Simulation summary

Q: What does DFT (PBEsol) give for the (11-20) surface of GaAl3P3As [R3m] (9.7 Å film) (remark: doubtful: it includes the strain energy of another functional's geometry)?
A: The surface energy σ is 0.91 J m⁻².

Task: estimate the r2SCAN meta-GGA result for MoGaAs(100) [#107] (4.9 Å thick film) (remark: doubtful: it includes the strain energy of another functional's geometry).
Answer: surface energy σ 1.59 J m⁻²

Q: What does SevenNet-l3i5 (machine-learned potential) give for the (001) surface of YNbO4 [P21] (15.8 Å film)?
A: The surface energy σ is 1.59 J m⁻².

Q: What does MACE-MPA-0 (machine-learned potential) give for the (001) surface of FeCrSi2 [P21] (13.5 Å film)?
A: The surface energy σ is 2.57 J m⁻².

Q: What does RPBE+D3 give for t-tellurium(0001) (8.0 Å thick film) (remark: doubtful: it includes the strain energy of another functional's geometry)?
A: The surface energy σ is 0.69 J m⁻².

Q: What does DFT (PBEsol) give for the (0001) surface of hcp Fe [P63/mmc] (9.6 Å film) (remark: doubtful)?
A: The surface energy σ is 3.39 J m⁻².
Experiment gives Fe (phase not stated) a mean surface energy of 1.95 J/m² (crystal-vapor).

Q: What does SevenNet-0 (machine-learned potential) give for the (101) surface of SrFe2As2 [I4/mmm] (11.3 Å film)?
A: The surface energy σ is 0.87 J m⁻².

Q: What does DFT (PBE) give for ordered Ge0.5Sn0.5O2(001) [#14] (5.1 Å thick film)?
A: The surface energy σ is 1.13 J m⁻².

Task: estimate the DFT (PBEsol) result for the (100) surface of LiSiNO [Pca21] (13.0 Å film).
Answer: surface energy σ 1.68 J m⁻²

Q: What does Vashishta (force field) give for zinc-blende indium phosphide(110) (16.7 Å thick film)?
A: The surface energy σ is 0.60 J m⁻².
When it is measured, the surface energy is 0.86 J/m² (single crystal, (110) face, indentation bend fracture).

Q: What does r2SCAN meta-GGA give for full-Heusler TiFe2Sn(110) (4.2 Å thick film) (remark: doubtful)?
A: The surface energy σ is 2.18 J m⁻².

Task: estimate the DFT (PBE) result for the (001) surface of rock-salt SnSe [Fm-3m] (15.1 Å film).
Answer: surface energy σ 0.17 J m⁻²

Task: estimate the DFT (PBE) result for CsCl-type cesium hydride(110) [#221] (10.9 Å thick film).
Answer: surface energy σ 0.15 J m⁻²

Q: What does PET-OMat-S (machine-learned potential) give for the (110) surface of InGa [Pm-3m] (12.5 Å film)?
A: The surface energy σ is 0.30 J m⁻².

Task: estimate the DFT (PBE) result for ordered Zr0.5Ti0.5O2(100) [#51] (5.8 Å thick film).
Answer: surface energy σ 0.77 J m⁻²

Task: estimate the EAM (force field) result for TiCu(11-20) [#187] (4.1 Å thick film).
Answer: surface energy σ 1.70 J m⁻²